First-principles data

PBEsol gives Al4Sb3P in P-43m (-1% biaxial strain in the (001) plane) a density of 3.938 g/cm³, a mean distance to the nearest neighbour of 2.509 Å, a shortest distance from Al to its first shell of neighbours of 2.430 Å, a longest distance from Al to its first shell of neighbours of 2.641 Å and a strain normal to the (001) plane of 0.999 %.

PET-MAD-S 1.6 (machine-learned potential) gives Re3MoO12 in P4/mmm, #123 a volume of 13.2 Å³/atom.

r2SCAN gives TiNbN2 in Pmm2 (on the lattice of TiWN2) a mean distance to the nearest neighbour of 2.151 Å and a mean distance from the Nb site to its 6 nearest neighbours of 2.177 Å.

PBEsol predicts that InNbC2 in P63mc, #186 has a lattice constant a of 3.533 Å, a lattice constant c of 11.28 Å, a density of 6.312 g/cm³, a mean distance to the nearest neighbour of 2.050 Å, a shortest distance from C to its first shell of neighbours of 1.943 Å and a longest distance from C to its first shell of neighbours of 2.318 Å.